Calculated properties

Calculations on hexagonal BaSb [P6̄m2] with PET-OMAD-S (machine-learned potential) yield a frequency of the lowest Γ-point optical mode (negative values denote imaginary frequencies) of 76.76 cm^-1.
With DFT-PBEsol, we obtain for monoclinic ordered AlSe₀.₅S₀.₅ [P2/m] a ΔH_f of -0.69 eV per atom.
Calculations on orthorhombic Bi₂SiO₅ (bismuth metasilicate) [Cmc2₁] (+1.2% shear deformation between [001] and [010]) with DFT-r2SCAN yield an average nearest-neighbor distance ⟨d_NN⟩ of 1.892 Å, a shortest Bi–X distance (X in the first shell) of 2.161 Å and a longest Bi bond length in the first coordination shell of 2.576 Å.
Calculations on rhombohedral BeCd₄SSe₄ [R3m] with DFT-PBEsol yield a conduction-band effective mass of 0.09 m_0.
Calculations on tetragonal CuAgCoBr₄ [I4̄] (+3% [110] uniaxial strain, lateral dimensions fixed) with DFT-r2SCAN yield a net magnetization of 0.43 μB per atom.
With DFT-HSE06, we obtain for monoclinic Ba₂HgO₂Br₂ [C2/m] a computed minimum vertical band gap of 5.116 eV.
With DFT-PBEsol, we obtain for Ga3AlN3Sb [Cm] (+1.2% biaxial strain in the (001) plane) (remark: without LO-TO splitting) a top zone-centre optical mode of 601 cm^-1.
Calculations on ThSi2-type yttrium disilicide (under uniaxial strain of -1.5% in the [100] direction) with DFT-HSE06 yield an average DOS within approximately ±0.2 eV of the Fermi level of 0.270 states/eV per atom, an E_strained − E_unstrained of 1.706 meV atom⁻¹ and an axial stress under uniaxial loading (tensile positive) of -1.956 GPa.
Calculations on cubic V₃RuN [Pm3̄m] with DFT-PBEsol yield an average DOS within approximately ±0.2 eV of the Fermi level of 0.829 states/eV per atom, a G_H of 90.28 GPa, an E_VRH of 244.1 GPa, a C11 of 488.1 GPa, a C12 of 167.2 GPa and a C44 of 60.20 GPa.
Calculations on monoclinic Na₂NiZnO₄ [P2/m] (under uniaxial strain of +2.4% in the [100] direction) with DFT-PBEsol yield a frequency of the lowest Γ-point optical mode (negative values denote imaginary frequencies) of 108.8 cm^-1.
With DFT (LDA), we obtain for LaInS3 [Pnma] a conduction-band effective mass of 0.54 m_0.
With DFT-r2SCAN, we obtain for L12-ordered Pt₃Cu a crystallographic density D_x of 18.68 g/cc, an average nearest-neighbor distance ⟨d_NN⟩ of 2.732 Å, a lattice parameter a of 3.864 Å and a shortest interatomic distance involving Pt of 2.732 Å.